Computed values

[HSE12] Al₆Ni₃PtCo₂, film, in (100) orientation,, t_film ≈ 12 Å, surface ∥ parent {102}_tet, Cu replacing the outermost Co: magnetic moment = 0.1 μB/atom